With r²SCAN, we obtain for TiV5 (P-3m1) a calculated density of 6.029 g/cm³, an avg. NN distance rNN of 2.581 Å, an a of 4.238 Å, a unit-cell edge length c of 5.358 Å and an average of the 8 shortest interatomic distances from the Ti site of 2.656 Å.
With r2SCAN+D3(BJ), we obtain for Sb8SeS5Te6 (Pm) a calculated density of 5.714 g/cm³, an avg. NN distance rNN of 2.813 Å, an a of 7.177 Å, a b-axis length of 4.095 Å, a unit-cell edge length c of 19.73 Å and a β (conventional cell) of 97.19 degrees.
Calculations on TiPtGeSi (Pmn21) with r²SCAN yield a calculated density of 9.041 g/cm³, an avg. NN distance rNN of 2.510 Å, an a of 3.980 Å, a b-axis length of 6.031 Å, a unit-cell edge length c of 5.259 Å and an average of the 11 shortest interatomic distances from the Pt site of 2.816 Å.
With r²SCAN, we obtain for AsTaO4 (Cmc21) a calculated density of 6.776 g/cm³, an avg. NN distance rNN of 1.888 Å, an a of 3.900 Å, a b-axis length of 14.40 Å, a unit-cell edge length c of 5.584 Å and an average of the 6 shortest interatomic distances from the As site of 2.319 Å.
Calculations on ZrSn2 (P6422) with GGA-PBEsol yield a calculated density of 8.260 g/cm³, an avg. NN distance rNN of 2.992 Å, an a of 5.477 Å, a unit-cell edge length c of 7.628 Å and an average of the 10 shortest interatomic distances from the Zr site of 3.094 Å.
Calculations on CsNa2BiSe4 (I-42m) with GGA-PBEsol yield a calculated density of 4.341 g/cm³, an avg. NN distance rNN of 2.801 Å, an a of 7.724 Å, a unit-cell edge length c of 9.025 Å and an average of the 4 shortest interatomic distances from the Bi site of 2.594 Å.
Calculations on MgCr5Te8 (F-43m) with GGA-PBEsol yield a calculated density of 5.895 g/cm³, an avg. NN distance rNN of 2.688 Å, an a of 11.37 Å and an average of the 4 shortest interatomic distances from the Te site of 2.711 Å.
With HSE06, we obtain for pyrite platinum pernitride (-0.8% (001) biaxial strain) a calculated density of 13.73 g/cm³, an avg. NN distance rNN of 1.625 Å, a minimum first-shell distance around Pt of 2.050 Å, a largest Pt–ligand distance in the first coordination shell of 2.065 Å and a strain along the (001) plane normal of 0.200 %.
With r2SCAN+D3(BJ), we obtain for C6H5BrN2 (P-1) a calculated density of 1.809 g/cm³, an avg. NN distance rNN of 1.183 Å, an a of 6.460 Å, a b-axis length of 7.542 Å, a unit-cell edge length c of 8.186 Å and an average first-shell bond length around the Br site of 2.088 Å.
Calculations on Pd2AgSn (Pmmm) with r²SCAN yield a calculated density of 10.82 g/cm³, an avg. NN distance rNN of 2.830 Å, an a of 3.996 Å, a b-axis length of 8.044 Å, a unit-cell edge length c of 8.395 Å and an average of the 12 shortest interatomic distances from the Ag site of 2.895 Å.
Calculations on Nb2MoRu (P4/mmm) with r²SCAN yield a calculated density of 9.785 g/cm³, an avg. NN distance rNN of 2.758 Å, an a of 3.192 Å, a unit-cell edge length c of 6.374 Å and an average of the 14 shortest interatomic distances from the Ru site of 2.952 Å.
With r²SCAN, we obtain for Cu2ZnSiSSe3 (P1) a calculated density of 5.010 g/cm³, an avg. NN distance rNN of 2.267 Å, an a of 5.481 Å, a b-axis length of 5.489 Å, a unit-cell edge length c of 6.612 Å and an average of the 4 shortest interatomic distances from the Si site of 2.268 Å.
Calculations on Ni2CoCuSn4 (P-3m1) with r²SCAN yield a calculated density of 8.584 g/cm³, an avg. NN distance rNN of 2.546 Å, an a of 3.988 Å, a unit-cell edge length c of 10.04 Å and an average of the 8 shortest interatomic distances from the Co site of 2.574 Å.
Calculations on Au3Cu (I4/mmm) with r²SCAN yield a calculated density of 16.79 g/cm³, an avg. NN distance rNN of 2.833 Å, an a of 4.006 Å, a unit-cell edge length c of 8.066 Å and an average of the 12 shortest interatomic distances from the Cu site of 2.839 Å.
Calculations on Ca2Zn3S3Te2 (R3m) with HSE06 yield a calculated density of 3.699 g/cm³, an avg. NN distance rNN of 2.510 Å, an a of 4.312 Å, a unit-cell edge length c of 52.51 Å and an average first-shell bond length around the Ca site of 2.668 Å.
With r²SCAN, we obtain for Fe5In (Cmmm) a calculated density of 8.210 g/cm³, an avg. NN distance rNN of 2.503 Å, an a of 4.150 Å, a b-axis length of 12.20 Å, a unit-cell edge length c of 3.148 Å and an average of the 14 shortest interatomic distances from the In site of 2.790 Å.
With r²SCAN, we obtain for fcc hafnium a calculated density of 13.29 g/cm³, an avg. NN distance rNN of 3.159 Å, an a of 4.468 Å and a min. NN distance for Hf of 3.159 Å. In the lab, Hf (hcp, P63/mmc) shows a density of 13.31 g/cm³.
With r²SCAN, we obtain for SbInO3 (Cm) a calculated density of 5.971 g/cm³, an avg. NN distance rNN of 2.019 Å, an a of 6.181 Å, a b-axis length of 5.967 Å, a unit-cell edge length c of 4.296 Å and a β (conventional cell) of 92.84 degrees.
With r²SCAN, we obtain for TaAsP (P2/c) a calculated density of 9.331 g/cm³, an avg. NN distance rNN of 2.516 Å, an a of 7.663 Å, a b-axis length of 6.726 Å, a unit-cell edge length c of 9.115 Å and a β (conventional cell) of 119.6 degrees.
With GGA-PBEsol, we obtain for Hg3SnS4 (Pm-3m) a calculated density of 8.387 g/cm³, an avg. NN distance rNN of 2.759 Å, an a of 5.518 Å and an average of the 6 shortest interatomic distances from the Hg site of 2.759 Å.
Calculations on LaAu4In3 (P4/mmm) with r²SCAN yield a calculated density of 11.15 g/cm³, an avg. NN distance rNN of 2.822 Å, an a of 4.832 Å, a unit-cell edge length c of 8.105 Å and an average first-shell bond length around the In site of 2.763 Å.
Calculations on SrNdPd2As2 (Imm2) with GGA-PBEsol yield a calculated density of 7.568 g/cm³, an avg. NN distance rNN of 2.694 Å, an a of 4.262 Å, a b-axis length of 16.45 Å, a unit-cell edge length c of 7.441 Å and an average of the 12 shortest interatomic distances from the Nd site of 3.202 Å.
Calculations on Ti5Ta4Ir (P4/mmm) with GGA-PBEsol yield a calculated density of 11.74 g/cm³, an avg. NN distance rNN of 2.756 Å, an a of 3.138 Å, a unit-cell edge length c of 16.60 Å and an average of the 8 shortest interatomic distances from the Ir site of 2.693 Å.
Calculations on PtNi5 (P-62m) with GGA-PBEsol yield a calculated density of 11.99 g/cm³, an avg. NN distance rNN of 2.497 Å, an a of 4.360 Å, a unit-cell edge length c of 4.112 Å and an average of the 12 shortest interatomic distances from the Pt site of 2.529 Å.
With r²SCAN, we obtain for L12 Cu3Ag a calculated density of 9.549 g/cm³, an avg. NN distance rNN of 2.638 Å, an a of 3.730 Å and an average of the 12 shortest interatomic distances from the Cu site of 2.638 Å.
Calculations on BaNa2GeSSe3 (P1) with HSE06 yield a calculated density of 4.115 g/cm³, an avg. NN distance rNN of 2.573 Å, an a of 7.288 Å, a b-axis length of 7.296 Å and a unit-cell edge length c of 7.966 Å.
Calculations on Sc3AsS3 (Cm) with HSE06 yield a calculated density of 2.480 g/cm³, an avg. NN distance rNN of 2.429 Å, an a of 13.76 Å, a b-axis length of 4.158 Å, a unit-cell edge length c of 7.248 Å and a β (conventional cell) of 98.89 degrees.
Calculations on ZrTa3Si2C6 (P3m1) with r²SCAN yield a calculated density of 7.955 g/cm³, an avg. NN distance rNN of 1.992 Å, an a of 3.318 Å, a unit-cell edge length c of 16.68 Å and an average of the 4 shortest interatomic distances from the Zr site of 2.160 Å.
Calculations on bromine (I4/mmm) with rVV10 yield a calculated density of 4.527 g/cm³, an avg. NN distance rNN of 2.889 Å, an a of 2.889 Å, a unit-cell edge length c of 7.021 Å and a min. NN distance for Br of 2.889 Å. Experimentally, Br2 (solid, Cmce) has a density of 4.05 g/cm³ (solid).
Calculations on Pb3Zn4Te7 (Cm) with HSE06 yield a calculated density of 5.911 g/cm³, an avg. NN distance rNN of 2.742 Å, an a of 14.85 Å, a b-axis length of 4.448 Å, a unit-cell edge length c of 15.11 Å and a β (conventional cell) of 90.67 degrees.
Calculations on TiAgCoCu (Pmmm) with GGA-PBEsol yield a calculated density of 8.715 g/cm³, an avg. NN distance rNN of 2.498 Å, an a of 3.223 Å, a b-axis length of 3.818 Å, a unit-cell edge length c of 4.307 Å and an average of the 12 shortest interatomic distances from the Ag site of 2.689 Å.
Calculations on Sr4As2O (I4mm) with GGA-PBEsol yield a calculated density of 4.560 g/cm³, an avg. NN distance rNN of 2.718 Å, an a of 4.817 Å, a unit-cell edge length c of 16.20 Å and an average first-shell bond length around the Sr site of 2.542 Å.